ScAu4Al3 [R-3m]; DFT (r2SCAN); bulk resistivity times mean free path along the axis where the product is largest 12.5 ×10⁻¹⁶ Ω m²
NiFe2Te2 [Ibam]; r²SCAN+rVV10; net magnetic moment μ 0.0 μB per atom